Computed values

β-Hf$_2$O$_9$P$_2$, conduction electrons | r2SCAN + SOC | thermoelectric power at 300 K and a carrier density of 1e+18 cm⁻³: -690 uV/K | thermoelectric power at 300 K and a carrier density of 1e+19 cm⁻³: -492 uV/K | thermoelectric power at 300 K and a carrier density of 1e+20 cm⁻³: -294 uV/K | thermoelectric power at 300 K and a carrier density of 1e+21 cm⁻³: -104 uV/K
HHoO (space group F$\bar{4}$3m), mobile holes (h⁺) | r2SCAN + SOC | thermoelectric power at 300 K and a carrier density of 1e+18 cm⁻³: 772 uV/K | thermoelectric power at 300 K and a carrier density of 1e+19 cm⁻³: 573 uV/K | thermoelectric power at 300 K and a carrier density of 1e+20 cm⁻³: 376 uV/K | thermoelectric power at 300 K and a carrier density of 1e+21 cm⁻³: 191 uV/K
H$_9$InN$_2$O$_8$P$_2$ (space group Fdd2), mobile holes (h⁺) | HSE06 + SOC (remark: The holes are so heavy that they may hop rather than move in bands, which the calculation assumes) | thermoelectric power at 300 K and a carrier density of 1e+18 cm⁻³: 786 uV/K | thermoelectric power at 300 K and a carrier density of 1e+19 cm⁻³: 587 uV/K | thermoelectric power at 300 K and a carrier density of 1e+20 cm⁻³: 388 uV/K | thermoelectric power at 300 K and a carrier density of 1e+21 cm⁻³: 184 uV/K
monoclinic Ga$_2$O$_3$, mobile holes (h⁺) | r2SCAN + SOC | thermoelectric power at 300 K and a carrier density of 1e+18 cm⁻³: 766 uV/K | thermoelectric power at 300 K and a carrier density of 1e+19 cm⁻³: 568 uV/K | thermoelectric power at 300 K and a carrier density of 1e+20 cm⁻³: 370 uV/K | thermoelectric power at 300 K and a carrier density of 1e+21 cm⁻³: 180 uV/K
AlLa$_3$MgO$_8$Sr (space group Amm2), conduction electrons | r2SCAN + SOC | thermoelectric power at 300 K and a carrier density of 1e+18 cm⁻³: -430 uV/K | thermoelectric power at 300 K and a carrier density of 1e+19 cm⁻³: -237 uV/K | thermoelectric power at 300 K and a carrier density of 1e+20 cm⁻³: -82 uV/K
CuSi2P3 (space group Cc), electrons | r2SCAN + SOC (remark: The undoped crystal's own electrons and holes change the coefficient by 10 μV/K or more up to 10¹⁸ per cm³ at 600 K and up to 10¹⁹ at 900 K, and the second set's often at heavier doping and lower temperature too. Those values hang on the gap, and on giving electrons and holes the same relaxation time. r2SCAN usually makes a gap too narrow. HSE06 gives these bands a gap of 0.98 eV) | thermoelectric power at 300 K and a carrier density of 1e+18 cm⁻³: -465 uV/K | thermoelectric power at 300 K and a carrier density of 1e+19 cm⁻³: -270 uV/K | thermoelectric power at 300 K and a carrier density of 1e+20 cm⁻³: -111 uV/K | thermoelectric power at 300 K and a carrier density of 1e+21 cm⁻³: -36 uV/K
STeZn$_2$ (space group P$\bar{4}$m2), mobile holes (h⁺) | HSE06 + SOC | thermoelectric power at 300 K and a carrier density of 1e+18 cm⁻³: 362 uV/K | thermoelectric power at 300 K and a carrier density of 1e+19 cm⁻³: 182 uV/K | thermoelectric power at 300 K and a carrier density of 1e+20 cm⁻³: 83 uV/K | thermoelectric power at 300 K and a carrier density of 1e+21 cm⁻³: 58 uV/K
In$_2$STe$_2$ (space group I4$_1$md), conduction electrons | HSE06 + SOC | thermoelectric power at 300 K and a carrier density of 1e+18 cm⁻³: -349 uV/K | thermoelectric power at 300 K and a carrier density of 1e+19 cm⁻³: -188 uV/K | thermoelectric power at 300 K and a carrier density of 1e+20 cm⁻³: -132 uV/K | thermoelectric power at 300 K and a carrier density of 1e+21 cm⁻³: -51 uV/K
BeP$_2$Si (space group I$\bar{4}$2d), conduction electrons | r2SCAN + SOC | thermoelectric power at 300 K and a carrier density of 1e+18 cm⁻³: -498 uV/K | thermoelectric power at 300 K and a carrier density of 1e+19 cm⁻³: -302 uV/K | thermoelectric power at 300 K and a carrier density of 1e+20 cm⁻³: -123 uV/K | thermoelectric power at 300 K and a carrier density of 1e+21 cm⁻³: -37 uV/K
spinel MgS$_4$Y$_2$, conduction electrons | HSE06 + SOC | thermoelectric power at 300 K and a carrier density of 1e+18 cm⁻³: -384 uV/K | thermoelectric power at 300 K and a carrier density of 1e+19 cm⁻³: -196 uV/K | thermoelectric power at 300 K and a carrier density of 1e+20 cm⁻³: -61 uV/K
AlGeSe (space group R-3m), holes | HSE06 + SOC | thermoelectric power at 300 K and a carrier density of 1e+18 cm⁻³: 397 uV/K | thermoelectric power at 300 K and a carrier density of 1e+19 cm⁻³: 201 uV/K | thermoelectric power at 300 K and a carrier density of 1e+20 cm⁻³: 57 uV/K
Tl3V5O14 (space group P31m), holes | r2SCAN + SOC | thermoelectric power at 300 K and a carrier density of 1e+18 cm⁻³: 704 uV/K | thermoelectric power at 300 K and a carrier density of 1e+19 cm⁻³: 505 uV/K | thermoelectric power at 300 K and a carrier density of 1e+20 cm⁻³: 306 uV/K | thermoelectric power at 300 K and a carrier density of 1e+21 cm⁻³: 108 uV/K
La2SiO4(CN2) (space group P21/c), electrons | r2SCAN + SOC (remark: The electrons are so heavy that they may hop rather than move in bands, which the calculation assumes) | thermoelectric power at 300 K and a carrier density of 1e+18 cm⁻³: -782 uV/K | thermoelectric power at 300 K and a carrier density of 1e+19 cm⁻³: -583 uV/K | thermoelectric power at 300 K and a carrier density of 1e+20 cm⁻³: -385 uV/K | thermoelectric power at 300 K and a carrier density of 1e+21 cm⁻³: -185 uV/K
BCoW (space group Pnma), conduction electrons | r2SCAN + SOC (remark: The undoped crystal's own electrons and holes change the coefficient by 10 μV/K or more up to 10²¹ per cm³ at 300 K, up to 10²¹ at 600 K and up to 10²¹ at 900 K, and the second set's often at heavier doping and lower temperature too. Those values hang on the overlap, and on giving electrons and holes the same relaxation time. r2SCAN can close a real gap. HSE06 gives these bands no gap) | thermoelectric power at 300 K and a carrier density of 1e+18 cm⁻³: -5 uV/K | thermoelectric power at 300 K and a carrier density of 1e+19 cm⁻³: -5 uV/K | thermoelectric power at 300 K and a carrier density of 1e+20 cm⁻³: -5 uV/K | thermoelectric power at 300 K and a carrier density of 1e+21 cm⁻³: -9 uV/K
LiInP2O7 (space group P21), holes | r2SCAN + SOC (remark: The holes are so heavy that they may hop rather than move in bands, which the calculation assumes) | thermoelectric power at 300 K and a carrier density of 1e+18 cm⁻³: 769 uV/K | thermoelectric power at 300 K and a carrier density of 1e+19 cm⁻³: 571 uV/K | thermoelectric power at 300 K and a carrier density of 1e+20 cm⁻³: 372 uV/K | thermoelectric power at 300 K and a carrier density of 1e+21 cm⁻³: 174 uV/K
SbSe (space group Imm2), electrons | r2SCAN + SOC (remark: The undoped crystal's own electrons and holes change the coefficient by 10 μV/K or more up to 10¹⁹ per cm³ at 300 K, up to 10²⁰ at 600 K and up to 10²⁰ at 900 K, and the second set's often at heavier doping and lower temperature too. Those values, of which some even have their sign reversed, hang on the overlap, and on giving electrons and holes the same relaxation time. r2SCAN can close a real gap. HSE06 gives these bands a gap of 0.02 eV) | thermoelectric power at 300 K and a carrier density of 1e+18 cm⁻³: 33 uV/K | thermoelectric power at 300 K and a carrier density of 1e+19 cm⁻³: -1 uV/K | thermoelectric power at 300 K and a carrier density of 1e+20 cm⁻³: -102 uV/K | thermoelectric power at 300 K and a carrier density of 1e+21 cm⁻³: -31 uV/K